According to transition-state theory on optB88-vdW//r²SCAN+rVV10 (no better than guessing on published processes), the initial uptake of tetrakis(tert-butoxo)hafnium with no inhibitor on bare Cu(111) versus amorphous Ta2O5 with 4.7 OH per nm² (precursor at 10 Pa) (remark: r2SCAN+rVV10 missed its lab check on sticking probabilities; first steps on ideal surfaces, not a film's selectivity; one patch of a glass that a learned potential made; the slab has a lower form; this approach missed its lab check on selectivity; uptake on Ta2O5 may be too high) has a log10 uptake rate on Cu(111) minus log10 uptake rate on Ta2O5 at 150 °C of -0.5.